DFT results

Crystal; Symmetry; Method; Result
Mn7Fe; Fm-3m, No. 225; r2SCAN; volume 13.5 Å³/atom
La3ZnO; Imma, No. 74; r2SCAN; formation energy -1.36 eV/atom